Simulation summary

- Rh5PdSe8 [F222], Te substituting for Se (next to 1 Pd and 3 Rh), 1 in 16: r2SCAN substitution energy 0.2 eV
- Ba1 Cu1 Ir1 Ni1 [R3m], Co atom occupying an Ir lattice site, 1 in 8: r2SCAN substitution energy 0.8 eV
- C2 N4 Nb5 W1 [Imm2], Ta atom occupying a Nb lattice site (site 1 of 3), 1 in 10: r2SCAN substitution energy 0.0 eV
- Cs1 I6 Rb1 Sn1 [F4̄3m], Ga atom occupying a Sn lattice site, 1 in 4: PBEsol substitution energy 0.6 eV
- wolframite-type NiMoO4 [P2/c], Rh substituting for Ni, 1 in 4: GAM (remark: not the ground state; doubtful: it includes the strain energy of another functional's geometry) substitution energy 0.7 eV
- C1 Ge3 Si8 [P3m1], Sn atom occupying a Si lattice site (site 5 of 8), 1 in 32: optB88-vdW (remark: doubtful: it includes the strain energy of another functional's geometry) substitution energy 0.9 eV
- Fe1 Hf5 Sb2 [C2/c], Mo atom occupying a Fe lattice site, 1 in 4: PET-OMat-S (machine-learned potential) substitution energy 0.8 eV
- Ra2CuPoO6 [Fm-3m], Se substituting for Po, 1 in 4: PET-MAD-S 1.6 (machine-learned potential) substitution energy -0.3 eV
- Cd1 K1 Na1 S4 Sn1 [I4̄], Ga atom occupying a Cd lattice site, 1 in 4: r2SCAN substitution energy 1.3 eV
- Al3 Au1 Ca3 Ge2 [P31m], Pb atom occupying an Al lattice site, 1 in 9: mBEEF (remark: doubtful: it includes the strain energy of another functional's geometry) substitution energy 0.6 eV
- platinum(II) sulfide [P4₂/m], Cu atom occupying a Pt lattice site (site 2 of 3), 1 in 16: HSE06 (remark: doubtful: it includes the strain energy of another functional's geometry) substitution energy 1.2 eV
- Mn5Si3-type Y₅Si₃, Gd atom occupying an Y lattice site (15-fold site), 1 in 20: SevenNet-l3i5 (machine-learned potential) substitution energy 0.1 eV
- Co1 Cu3 Y4 [Pmm2], Fe atom occupying a Cu lattice site (site 3 of 3), 1 in 12: r2SCAN substitution energy 1.5 eV
- K3 Na1 Sn2 Zn2 [Pm], Cs atom occupying a K lattice site (site 3 of 3), 1 in 12: r2SCAN substitution energy 0.1 eV
- Co5 Ni1 S8 [F4̄3m], Cu atom occupying a Ni lattice site, 1 in 4: BEEF-vdW substitution energy 0.2 eV
- Ag1 Cu8 Se6 [R3̄], I atom occupying a Se lattice site, 1 in 12: r2SCAN (remark: doubtful: the cells may differ in a second way, such as a distortion that only some of them made, so their differences needn't come from the stated change) substitution energy -0.2 eV
- Ba2 La1 O6 Ru1 [R3̄], N atom occupying an O lattice site, 1 in 18: r2SCAN+D3(BJ) (remark: not the ground state; doubtful: it includes the strain energy of another functional's geometry) substitution energy 4.2 eV
- Ga8 S3 Se4 Te1 [P3m1], Pb atom occupying a Ga lattice site (site 1 of 8), 1 in 24: rVV10 substitution energy 1.3 eV
- Mn1 Si2 V5 [P4̄m2], As atom occupying a Si lattice site, 1 in 8: LDA (remark: doubtful: it includes the strain energy of another functional's geometry) substitution energy 0.0 eV
- β1-Cu₃Al, Zr atom occupying an Al lattice site, 1 in 8: PET-OMat-S (machine-learned potential) substitution energy 1.1 eV
- Mg1 Mo2 Si2 [P4/mbm], Ti atom occupying a Mo lattice site, 1 in 12: r2SCAN+SOC substitution energy -0.5 eV
- Ni1 Sc1 Zn4 [Pmma], Ta atom occupying a Sc lattice site, 1 in 4: LDA (remark: doubtful: it includes the strain energy of another functional's geometry) substitution energy 1.6 eV
- Li2 O6 Pd1 Te1 [R3], Sb atom occupying a Te lattice site, 1 in 4: PBEsol substitution energy 0.4 eV
- F6 Hg1 Na1 Rb2 [Fm3̄m], In atom occupying a Hg lattice site, 1 in 4: r2SCAN substitution energy -6.8 eV